Relaxed structures from a DFT study of these cases:
- a Ge dangling bond (backed by three Ge) with N in place of the Ge near the interface of GeO2 on Ge(001)
- a Ge dangling bond (backed by three Ge) near the interface of GeO2 on Ge(001)

They can include metastable forms and reference structures, such as a clean host or a free molecule. Learned potentials proposed many of the starting structures, and made any amorphous part.

A periodic cell (Ge123H5NO63, charge -2), relaxed in r2SCAN:
192
Lattice="11.3532 0 0 0 11.3532 0 0.4811 -0.3806 28.5721" pbc="T T T"
Ge 8.939 3.713 0.087
O 5.05 4.861 0.098
H 4.372 9.247 0.1
O 8.178 2.124 0.166
O 5.787 0.625 0.598
O 3.168 2.902 0.692
O 8.562 8.285 0.763
Ge 2.052 7.494 1.301
Ge 9.753 9.514 1.307
Ge 7.179 1.387 1.434
Ge 1.866 1.869 1.403
Ge 4.261 4.063 1.475
Ge 3.863 9.218 1.532
N 9.72 4.191 1.701
Ge 7.499 7.172 1.733
Ge 11.157 3.052 2.409
Ge 0.183 8.414 2.64
Ge 2.952 11.264 2.627
Ge 2.907 5.649 2.73
Ge 8.59 11.197 2.696
Ge 8.825 5.438 2.812
Ge 5.835 2.81 2.871
Ge 5.731 8.384 2.888
Ge 10.08 1.367 4.003
Ge 1.394 4.185 4.04
Ge 4.395 1.262 4.145
Ge 1.504 9.919 4.116
Ge 10.201 6.96 4.159
Ge 7.169 9.868 4.197
Ge 7.251 4.207 4.267
Ge 4.367 6.918 4.264
Ge 2.906 2.748 5.444
Ge 11.42 -0.058 5.522
Ge 8.655 8.392 5.499
Ge 5.809 -0.07 5.644
Ge 8.669 2.695 5.555
Ge 0.195 5.583 5.646
Ge 2.922 8.437 5.553
Ge 5.784 5.545 5.685
Ge 1.522 1.341 6.933
Ge 7.255 1.327 7.037
Ge 4.328 4.091 7.011
Ge 10.071 4.145 6.99
Ge 7.239 7.019 6.988
Ge 4.37 9.829 6.995
Ge 10.042 9.83 6.97
Ge 1.582 7.011 7.054
Ge 2.938 -0.083 8.366
Ge 0.142 2.735 8.412
Ge 5.798 2.718 8.424
Ge 8.641 5.577 8.389
Ge 5.812 8.42 8.418
Ge 11.465 8.413 8.409
Ge 8.648 11.235 8.438
Ge 2.981 5.562 8.45
Ge 4.363 1.298 9.824
Ge 10.091 1.305 9.846
Ge 7.225 4.168 9.812
Ge 10.049 6.981 9.84
Ge 1.556 9.831 9.805
Ge 1.55 4.14 9.871
Ge 4.417 6.982 9.856
Ge 7.216 9.832 9.872
Ge 8.677 2.781 11.218
Ge 2.994 8.44 11.239
Ge 5.745 -0.12 11.262
Ge 11.521 -0.132 11.251
Ge 2.983 2.708 11.284
Ge 5.819 5.547 11.273
Ge 11.465 5.561 11.263
Ge 8.631 8.386 11.278
Ge 7.18 1.386 12.555
Ge 1.564 7.003 12.62
Ge 1.6 1.243 12.707
Ge 4.395 4.145 12.717
Ge 10.079 4.15 12.73
Ge 7.207 6.963 12.712
Ge 10.105 9.803 12.663
Ge 4.36 9.829 12.761
Ge 8.602 -0.046 13.875
Ge 5.83 2.714 14.127
Ge 11.542 2.67 14.07
Ge 2.94 5.593 14.072
Ge 8.65 5.587 14.141
Ge 5.756 8.358 14.137
Ge 11.56 8.379 14.114
Ge 2.964 -0.134 14.261
Ge 7.298 9.843 15.305
Ge 10.044 1.229 15.369
Ge 1.606 4.1 15.483
Ge 10.153 6.949 15.542
Ge 4.498 1.252 15.632
Ge 7.242 4.152 15.56
Ge 4.246 7.006 15.617
Ge 1.54 9.752 15.736
Ge 9.152 8.927 16.57
Ge 10.872 10.748 16.729
Ge 8.934 2.869 16.782
Ge 3.326 3.021 16.911
Ge 11.332 5.256 16.868
Ge 5.62 5.444 16.873
Ge 6.004 11.114 16.88
O 10.091 4.077 17.332
Ge 2.92 8.357 17.305
O 4.479 4.239 17.537
H 6.881 0.603 17.806
H 0.571 5.656 18.201
O 6.375 6.42 18.172
O 8.412 8.794 18.197
O 8.473 2.148 18.348
O 10.79 0.137 18.363
O 2.544 2.423 18.394
Ge 4.692 9.696 18.372
O 2.114 7.41 18.667
O 3.961 11.065 19.244
O 10.691 7.472 19.409
O 6.749 3.898 19.571
O 5.518 8.736 19.638
Ge 6.355 7.203 19.739
Ge 9.2 8.375 19.693
O 1.101 9.729 19.728
Ge 8.264 3.027 19.831
Ge 0.971 7.991 19.87
Ge 11.064 10.78 19.924
Ge 2.623 2.925 20.061
O 9.635 4.037 20.197
O 3.846 4.145 20.298
O 1.126 3.726 20.434
O 7.955 7.435 20.46
O 9.702 9.836 20.537
Ge 5.506 4.395 20.722
Ge 4.008 0.202 20.904
O 5.623 6.123 20.925
O 11.493 0.728 20.969
O 2.902 1.538 21.088
O 8.072 1.927 21.176
O 5.639 0.696 21.307
Ge 10.982 3.901 21.302
O 1.267 7.612 21.554
O 3.58 10.18 21.879
Ge 6.596 1.907 22.117
O 10.956 5.426 22.106
O 5.874 3.507 22.189
O 10.712 2.764 22.586
O 5.783 8.382 22.627
Ge 11.254 1.111 22.658
Ge 0.503 6.694 22.851
Ge 4.498 9.47 23.18
O 10.048 0.042 23.266
O 3.211 3.066 23.645
O 1.32 0.995 23.667
O 10.548 7.481 23.747
O 6.997 1.529 23.754
O 7.796 6.411 23.828
O 1.818 6.186 23.894
Ge 6.214 7.187 23.872
O 4.776 6.144 24.04
H 3.862 3.602 24.111
O 3.287 8.603 24.09
O 5.081 10.828 24.116
Ge 3.266 6.927 24.589
Ge 6.598 0.1 24.675
Ge 2.053 2.245 24.659
O 7.978 10.378 24.661
Ge 9.326 6.694 24.759
Ge 9.57 -0.241 24.933
O 0.769 3.333 25.1
O 6.124 8.292 25.237
O 10.049 5.203 25.335
O 10.575 9.836 25.529
H 9.546 1.005 25.799
O 2.93 1.459 25.945
O 8.835 7.718 26.101
O 6.451 0.683 26.313
Ge 11.249 4.295 26.26
O 3.157 6.755 26.317
O 1.764 10.181 26.498
Ge 7.179 8.049 26.607
O 0.501 7.738 26.866
Ge 11.576 9.459 26.892
Ge 2.714 0.159 27.093
O 6.508 6.575 27.238
O 10.532 3.102 27.317
O 1.018 5.133 27.299
O 4.247 10.739 27.436
Ge 1.808 6.701 27.479
O 6.983 9.492 27.568
Ge 5.972 10.951 27.596
O 8.281 4.465 27.957
O 10.818 9.937 28.395
O 1.807 0.712 28.461
Ge 6.97 5.495 28.551

A periodic cell (Ge123H5NO63), relaxed in r2SCAN:
192
Lattice="11.3532 0 0 0 11.3532 0 0.4811 -0.3806 28.5721" pbc="T T T"
Ge 9.024 3.657 0.118
O 5.041 4.797 0.073
H 4.358 9.294 0.074
O 8.282 2.066 0.215
O 5.81 0.623 0.565
O 3.071 2.905 0.771
O 8.551 8.248 0.776
Ge 1.772 1.813 1.336
Ge 2.055 7.515 1.282
Ge 9.743 9.488 1.287
Ge 7.19 1.357 1.419
Ge 4.242 4.046 1.473
Ge 3.854 9.253 1.501
N 9.811 4.128 1.748
Ge 7.482 7.119 1.704
Ge 11.18 3.021 2.559
Ge 0.179 8.411 2.623
Ge 2.925 5.678 2.705
Ge 8.573 11.16 2.68
Ge 2.919 11.283 2.66
Ge 5.838 2.793 2.838
Ge 8.867 5.4 2.835
Ge 5.725 8.383 2.885
Ge 10.018 1.323 4.023
Ge 4.401 1.271 4.133
Ge 1.431 4.248 4.067
Ge 1.478 9.905 4.121
Ge 7.247 4.181 4.247
Ge 10.215 6.964 4.156
Ge 7.162 9.858 4.197
Ge 4.361 6.927 4.264
Ge 2.903 2.738 5.446
Ge 11.421 -0.055 5.531
Ge 8.644 8.379 5.495
Ge 8.646 2.688 5.57
Ge 2.922 8.445 5.556
Ge 5.792 11.269 5.635
Ge 0.182 5.596 5.663
Ge 5.799 5.555 5.66
Ge 1.519 1.342 6.938
Ge 7.23 1.315 7.035
Ge 4.336 4.105 6.98
Ge 10.063 4.137 6.987
Ge 7.24 7.014 6.992
Ge 4.364 9.828 6.999
Ge 10.028 9.827 6.957
Ge 1.575 7.02 7.053
Ge 2.938 -0.082 8.368
Ge 5.782 2.72 8.417
Ge 11.489 2.735 8.409
Ge 2.983 5.566 8.439
Ge 8.64 5.572 8.385
Ge 5.81 8.418 8.414
Ge 11.459 8.425 8.409
Ge 8.634 11.228 8.433
Ge 4.355 1.301 9.823
Ge 10.086 1.303 9.834
Ge 7.219 4.172 9.802
Ge 4.42 6.981 9.849
Ge 10.04 6.982 9.828
Ge 1.553 9.837 9.802
Ge 1.546 4.138 9.856
Ge 7.209 9.826 9.868
Ge 11.515 -0.127 11.245
Ge 8.661 2.772 11.202
Ge 11.466 5.567 11.245
Ge 2.988 8.432 11.226
Ge 5.744 -0.116 11.255
Ge 2.982 2.719 11.28
Ge 5.819 5.547 11.269
Ge 8.633 8.39 11.274
Ge 7.175 1.385 12.553
Ge 1.563 6.999 12.611
Ge 1.594 1.249 12.693
Ge 4.396 4.148 12.714
Ge 10.072 4.149 12.7
Ge 7.206 6.964 12.702
Ge 4.356 9.825 12.741
Ge 10.105 9.807 12.657
Ge 8.603 -0.042 13.867
Ge 5.828 2.717 14.124
Ge 11.539 2.678 14.056
Ge 2.941 5.596 14.067
Ge 8.653 5.589 14.128
Ge 5.755 8.361 14.129
Ge 11.566 8.382 14.099
Ge 2.965 -0.129 14.251
Ge 7.301 9.846 15.294
Ge 10.044 1.234 15.355
Ge 1.608 4.1 15.471
Ge 7.244 4.156 15.549
Ge 10.162 6.952 15.525
Ge 4.501 1.25 15.628
Ge 4.248 7.008 15.607
Ge 1.543 9.754 15.717
Ge 9.156 8.926 16.554
Ge 10.875 10.749 16.707
Ge 8.937 2.875 16.77
Ge 3.32 3.015 16.905
Ge 11.34 5.262 16.859
Ge 5.623 5.448 16.866
Ge 6.015 11.117 16.875
O 10.085 4.096 17.301
Ge 2.941 8.382 17.296
O 4.48 4.234 17.504
H 6.901 0.62 17.779
H 0.577 5.657 18.192
O 6.363 6.432 18.157
O 8.421 8.787 18.175
O 10.805 0.127 18.338
O 8.479 2.154 18.33
O 2.533 2.431 18.383
Ge 4.714 9.704 18.379
O 2.113 7.418 18.617
O 3.983 11.078 19.232
O 10.704 7.468 19.378
O 6.771 3.912 19.558
O 5.529 8.736 19.637
Ge 6.363 7.199 19.736
Ge 9.212 8.369 19.674
O 1.118 9.723 19.712
Ge 8.281 3.032 19.819
Ge 0.981 7.985 19.846
Ge 11.078 10.772 19.903
Ge 2.634 2.927 20.056
O 9.664 4.03 20.172
O 3.872 4.134 20.268
O 1.15 3.744 20.443
O 7.969 7.427 20.44
O 9.715 9.83 20.512
Ge 5.524 4.391 20.714
Ge 4.023 0.207 20.898
O 11.502 0.73 20.939
O 5.633 6.121 20.921
O 2.908 1.534 21.076
O 8.088 1.927 21.158
O 5.653 0.69 21.308
Ge 10.994 3.897 21.296
O 1.282 7.581 21.524
O 3.599 10.173 21.859
Ge 6.616 1.905 22.104
O 10.95 5.411 22.122
O 5.891 3.502 22.18
Ge 11.253 1.099 22.629
O 10.722 2.754 22.576
O 5.809 8.37 22.622
Ge 0.52 6.68 22.836
O 10.055 0.013 23.228
Ge 4.516 9.46 23.156
O 3.22 3.043 23.608
O 1.306 0.982 23.661
O 7.027 1.511 23.738
O 7.818 6.398 23.841
O 10.58 7.465 23.762
O 1.832 6.181 23.892
Ge 6.232 7.171 23.863
O 4.789 6.132 24.036
H 3.845 3.617 24.065
O 3.302 8.599 24.069
O 5.095 10.804 24.117
Ge 6.62 0.079 24.645
Ge 2.055 2.238 24.624
Ge 3.283 6.927 24.568
O 7.995 10.351 24.656
Ge 9.35 6.685 24.764
Ge 9.585 -0.255 24.896
O 0.802 3.349 25.102
O 6.129 8.264 25.241
O 10.057 5.203 25.4
O 10.606 9.836 25.509
H 9.565 0.995 25.755
O 2.929 1.433 25.908
O 8.856 7.719 26.105
O 6.472 0.652 26.292
Ge 11.292 4.299 26.271
O 3.172 6.784 26.308
O 1.797 10.102 26.528
Ge 7.193 8.018 26.595
O 0.478 7.714 26.907
Ge 11.571 9.44 26.882
Ge 2.709 0.135 27.042
O 6.553 6.511 27.21
O 1.065 5.127 27.325
O 10.614 3.095 27.354
Ge 1.827 6.708 27.456
O 4.242 10.777 27.488
O 6.946 9.437 27.591
Ge 5.982 10.93 27.567
O 8.33 4.408 28.07
O 1.75 0.71 28.387
O 10.8 9.92 28.386
Ge 6.963 5.433 28.532

A periodic cell (Ge123H5NO63, charge +1, net moment 1 μB), relaxed in r2SCAN:
192
Lattice="11.3532 0 0 0 11.3532 0 0.4811 -0.3806 28.5721" pbc="T T T"
Ge 9.026 3.66 0.116
O 5.037 4.802 0.078
H 4.359 9.291 0.075
O 8.285 2.068 0.222
O 5.812 0.62 0.579
O 3.068 2.912 0.784
O 8.55 8.253 0.787
Ge 1.766 1.817 1.335
Ge 2.051 7.518 1.278
Ge 9.741 9.495 1.286
Ge 7.189 1.363 1.418
Ge 4.24 4.053 1.475
Ge 3.852 9.255 1.499
Ge 7.476 7.121 1.702
N 9.81 4.132 1.752
Ge 11.177 3.028 2.561
Ge 0.18 8.415 2.628
Ge 2.921 5.689 2.714
Ge 8.573 11.168 2.69
Ge 2.918 11.286 2.657
Ge 5.836 2.797 2.846
Ge 8.866 5.403 2.834
Ge 5.724 8.389 2.886
Ge 10.018 1.331 4.026
Ge 4.397 1.276 4.131
Ge 1.427 4.256 4.066
Ge 1.477 9.912 4.121
Ge 7.247 4.186 4.249
Ge 10.213 6.969 4.152
Ge 7.159 9.864 4.197
Ge 4.363 6.934 4.266
Ge 11.419 -0.049 5.538
Ge 2.9 2.747 5.454
Ge 8.643 8.383 5.502
Ge 8.646 2.694 5.58
Ge 2.92 8.452 5.563
Ge 5.79 11.276 5.642
Ge 0.179 5.604 5.671
Ge 5.798 5.56 5.668
Ge 1.516 1.347 6.941
Ge 7.227 1.321 7.038
Ge 4.334 4.111 6.984
Ge 10.064 4.144 6.991
Ge 7.24 7.019 6.995
Ge 4.362 9.834 7.002
Ge 10.026 9.834 6.958
Ge 1.574 7.027 7.054
Ge 2.935 -0.075 8.38
Ge 5.779 2.728 8.43
Ge 11.488 2.741 8.422
Ge 8.64 5.58 8.399
Ge 5.808 8.423 8.424
Ge 11.456 8.433 8.422
Ge 8.634 11.233 8.446
Ge 2.98 5.571 8.452
Ge 4.353 1.307 9.83
Ge 10.084 1.309 9.841
Ge 7.217 4.179 9.809
Ge 10.041 6.989 9.835
Ge 1.551 9.845 9.809
Ge 1.545 4.143 9.863
Ge 4.417 6.989 9.855
Ge 7.207 9.831 9.874
Ge 8.658 2.778 11.221
Ge 2.985 8.439 11.245
Ge 5.743 -0.11 11.272
Ge 11.512 -0.12 11.264
Ge 2.979 2.723 11.3
Ge 5.817 5.556 11.286
Ge 11.467 5.575 11.264
Ge 8.631 8.397 11.293
Ge 7.176 1.387 12.566
Ge 1.564 7.004 12.625
Ge 1.593 1.251 12.708
Ge 4.397 4.152 12.724
Ge 10.071 4.155 12.71
Ge 7.204 6.973 12.714
Ge 10.108 9.807 12.67
Ge 4.353 9.833 12.753
Ge 8.602 -0.041 13.891
Ge 5.828 2.72 14.145
Ge 11.538 2.687 14.081
Ge 2.943 5.6 14.091
Ge 11.568 8.385 14.123
Ge 8.653 5.596 14.151
Ge 5.752 8.367 14.152
Ge 2.963 -0.124 14.277
Ge 7.293 9.853 15.315
Ge 10.043 1.241 15.37
Ge 1.604 4.111 15.489
Ge 10.158 6.961 15.544
Ge 4.5 1.256 15.645
Ge 7.239 4.164 15.561
Ge 4.243 7.022 15.624
Ge 1.541 9.761 15.737
Ge 9.149 8.935 16.581
Ge 10.871 10.761 16.734
Ge 8.929 2.878 16.793
Ge 3.315 3.022 16.932
Ge 11.336 5.271 16.89
Ge 5.623 5.46 16.893
Ge 6.011 11.125 16.902
O 10.082 4.098 17.303
Ge 2.938 8.39 17.327
O 4.476 4.245 17.513
H 6.901 0.632 17.798
H 0.57 5.652 18.227
O 6.356 6.45 18.175
O 8.418 8.789 18.197
O 8.468 2.159 18.345
O 10.802 0.137 18.359
O 2.531 2.434 18.402
Ge 4.713 9.713 18.412
O 2.104 7.418 18.628
O 3.981 11.09 19.25
O 10.701 7.473 19.386
O 6.774 3.926 19.574
Ge 9.212 8.37 19.698
O 5.532 8.743 19.66
O 1.114 9.727 19.71
Ge 8.279 3.039 19.84
Ge 6.361 7.204 19.765
Ge 0.976 7.99 19.864
Ge 11.078 10.778 19.925
Ge 2.632 2.932 20.08
O 9.672 4.027 20.172
O 3.879 4.131 20.272
O 1.151 3.757 20.451
O 7.97 7.426 20.46
O 9.716 9.833 20.53
Ge 5.525 4.394 20.735
Ge 4.02 0.215 20.921
O 5.625 6.125 20.939
O 11.502 0.734 20.958
O 2.897 1.537 21.095
O 8.088 1.931 21.175
O 5.65 0.703 21.317
Ge 10.995 3.905 21.308
O 1.278 7.594 21.54
O 3.598 10.174 21.868
Ge 6.616 1.909 22.123
O 10.945 5.426 22.12
O 5.895 3.509 22.199
Ge 11.246 1.107 22.647
O 10.725 2.766 22.59
O 5.805 8.372 22.63
Ge 0.515 6.687 22.85
O 10.039 0.028 23.24
Ge 4.513 9.461 23.168
O 3.224 3.034 23.611
O 1.294 0.983 23.682
O 7.028 1.512 23.754
O 10.576 7.47 23.775
O 1.827 6.183 23.902
O 7.814 6.4 23.853
Ge 6.228 7.172 23.871
O 4.786 6.132 24.045
H 3.846 3.616 24.064
O 3.298 8.601 24.08
O 5.09 10.809 24.126
Ge 2.057 2.241 24.632
Ge 3.28 6.927 24.574
Ge 6.614 0.081 24.658
O 7.989 10.353 24.678
Ge 9.345 6.689 24.774
Ge 9.578 -0.247 24.909
O 0.817 3.367 25.11
O 6.121 8.268 25.247
O 10.053 5.207 25.41
O 10.61 9.847 25.512
H 9.558 0.999 25.775
O 2.929 1.434 25.918
O 8.853 7.725 26.116
O 6.461 0.657 26.305
Ge 11.293 4.304 26.275
O 3.166 6.786 26.316
Ge 7.189 8.026 26.598
O 1.803 10.091 26.551
O 0.465 7.717 26.925
Ge 11.567 9.444 26.885
Ge 2.706 0.137 27.049
O 6.547 6.518 27.214
O 1.054 5.131 27.345
O 10.615 3.095 27.356
Ge 1.818 6.711 27.454
O 4.234 10.788 27.522
O 6.936 9.438 27.604
Ge 5.976 10.932 27.576
O 8.328 4.41 28.079
O 1.74 0.72 28.388
O 10.794 9.928 28.391
Ge 6.96 5.437 28.528

A periodic cell (Ge123H5NO63, charge -1, net moment 1 μB), relaxed in r2SCAN:
192
Lattice="11.3532 0 0 0 11.3532 0 0.4811 -0.3806 28.5721" pbc="T T T"
Ge 8.983 3.686 0.113
O 5.042 4.833 0.093
H 4.359 9.273 0.097
O 8.234 2.094 0.202
O 5.797 0.629 0.59
O 3.117 2.905 0.736
O 8.552 8.266 0.778
Ge 2.052 7.505 1.299
Ge 9.744 9.501 1.304
Ge 7.184 1.374 1.436
Ge 1.82 1.838 1.381
Ge 4.248 4.056 1.481
Ge 3.857 9.234 1.528
N 9.768 4.163 1.733
Ge 7.488 7.145 1.732
Ge 11.171 3.035 2.488
Ge 0.179 8.415 2.639
Ge 2.94 11.274 2.65
Ge 2.914 5.664 2.727
Ge 8.58 11.179 2.697
Ge 8.846 5.422 2.828
Ge 5.835 2.805 2.862
Ge 5.727 8.384 2.893
Ge 10.049 1.347 4.02
Ge 4.398 1.269 4.147
Ge 1.41 4.216 4.062
Ge 1.491 9.915 4.125
Ge 10.205 6.965 4.165
Ge 7.164 9.863 4.205
Ge 7.249 4.199 4.264
Ge 4.363 6.925 4.272
Ge 11.419 -0.055 5.534
Ge 2.904 2.744 5.454
Ge 8.649 8.388 5.506
Ge 5.8 -0.075 5.647
Ge 8.656 2.694 5.569
Ge 2.92 8.443 5.562
Ge 0.187 5.592 5.661
Ge 5.79 5.552 5.681
Ge 1.519 1.343 6.943
Ge 7.241 1.323 7.043
Ge 4.33 4.101 7.004
Ge 10.065 4.143 6.995
Ge 7.239 7.019 6.998
Ge 4.366 9.831 7.004
Ge 10.034 9.831 6.972
Ge 1.576 7.017 7.06
Ge 2.937 -0.08 8.375
Ge 5.789 2.722 8.428
Ge 11.491 2.738 8.418
Ge 8.639 5.577 8.394
Ge 5.81 8.421 8.423
Ge 11.461 8.422 8.418
Ge 8.64 11.235 8.444
Ge 2.98 5.567 8.453
Ge 4.359 1.302 9.831
Ge 10.088 1.308 9.848
Ge 7.221 4.173 9.815
Ge 10.043 6.984 9.841
Ge 1.554 9.836 9.811
Ge 1.547 4.142 9.871
Ge 4.418 6.985 9.86
Ge 7.211 9.832 9.877
Ge 8.668 2.78 11.218
Ge 2.99 8.438 11.241
Ge 5.744 -0.115 11.266
Ge 11.518 -0.126 11.255
Ge 2.982 2.717 11.289
Ge 5.819 5.551 11.278
Ge 11.464 5.567 11.262
Ge 8.631 8.392 11.284
Ge 7.177 1.389 12.562
Ge 1.562 7.004 12.623
Ge 1.596 1.25 12.707
Ge 4.395 4.151 12.723
Ge 10.074 4.153 12.723
Ge 7.205 6.967 12.715
Ge 10.105 9.809 12.666
Ge 4.356 9.83 12.758
Ge 8.603 -0.039 13.878
Ge 5.828 2.72 14.132
Ge 11.541 2.679 14.071
Ge 2.94 5.598 14.078
Ge 8.652 5.593 14.143
Ge 5.756 8.364 14.142
Ge 11.563 8.385 14.113
Ge 2.965 -0.126 14.265
Ge 7.301 9.849 15.307
Ge 10.044 1.236 15.369
Ge 1.608 4.104 15.486
Ge 10.159 6.955 15.542
Ge 4.501 1.255 15.639
Ge 7.242 4.158 15.561
Ge 4.248 7.011 15.62
Ge 1.541 9.758 15.732
Ge 9.155 8.931 16.57
Ge 10.874 10.754 16.725
Ge 8.936 2.876 16.782
Ge 3.324 3.022 16.917
Ge 11.337 5.264 16.872
Ge 5.622 5.45 16.878
Ge 6.013 11.121 16.886
O 10.086 4.093 17.321
Ge 2.935 8.38 17.306
O 4.479 4.242 17.529
H 6.894 0.618 17.8
H 0.572 5.66 18.207
O 6.37 6.431 18.171
O 8.416 8.799 18.193
O 8.477 2.154 18.345
O 10.798 0.137 18.358
O 2.54 2.43 18.398
Ge 4.708 9.706 18.385
O 2.112 7.425 18.642
O 3.976 11.076 19.247
O 10.699 7.481 19.394
O 6.764 3.907 19.572
O 5.525 8.738 19.646
Ge 6.361 7.204 19.746
Ge 9.207 8.379 19.69
O 1.111 9.736 19.731
Ge 8.276 3.031 19.832
Ge 0.977 7.997 19.863
Ge 11.07 10.783 19.922
Ge 2.631 2.927 20.069
O 9.655 4.033 20.189
O 3.865 4.137 20.293
O 1.142 3.738 20.447
O 7.965 7.434 20.456
O 9.708 9.839 20.532
Ge 5.52 4.394 20.727
Ge 4.018 0.207 20.911
O 5.63 6.124 20.93
O 11.491 0.738 20.962
O 2.903 1.535 21.09
O 8.084 1.927 21.174
O 5.648 0.7 21.314
Ge 10.991 3.902 21.306
O 1.276 7.6 21.542
O 3.595 10.177 21.876
Ge 6.611 1.908 22.12
O 10.954 5.426 22.114
O 5.891 3.508 22.194
O 10.72 2.767 22.592
O 5.8 8.377 22.635
Ge 11.25 1.11 22.653
Ge 0.513 6.691 22.848
Ge 4.511 9.466 23.177
O 10.046 0.034 23.255
O 3.218 3.046 23.638
O 1.308 0.988 23.674
O 7.018 1.52 23.754
O 7.809 6.406 23.845
O 10.566 7.475 23.761
O 1.829 6.186 23.894
Ge 6.225 7.181 23.88
O 4.784 6.141 24.047
H 3.851 3.608 24.1
O 3.297 8.604 24.088
O 5.091 10.82 24.122
Ge 3.275 6.929 24.586
Ge 6.612 0.09 24.669
Ge 2.053 2.238 24.652
O 7.988 10.364 24.668
Ge 9.341 6.692 24.77
Ge 9.578 -0.246 24.924
O 0.789 3.345 25.109
O 6.129 8.28 25.251
O 10.055 5.204 25.374
O 10.599 9.841 25.522
H 9.553 1 25.789
O 2.923 1.44 25.938
O 8.85 7.724 26.11
O 6.465 0.669 26.311
Ge 11.271 4.297 26.274
O 3.161 6.77 26.319
O 1.786 10.128 26.531
Ge 7.19 8.036 26.613
O 0.483 7.721 26.894
Ge 11.571 9.446 26.895
Ge 2.712 0.141 27.08
O 6.536 6.545 27.234
O 10.57 3.099 27.342
O 1.042 5.128 27.322
Ge 1.815 6.705 27.476
O 4.248 10.754 27.465
O 6.969 9.468 27.59
Ge 5.98 10.942 27.59
O 8.303 4.434 28.021
O 1.779 0.705 28.436
O 10.8 9.927 28.395
Ge 6.966 5.464 28.554
